DFT results

With PBEsol, we obtain for a neutral C vacancy (next to 6 Hf) in Hf3VC4 (Pm-3m) (32-atom cell) a DOS within ~0.4 eV of E_F of 0.392 states/eV per atom.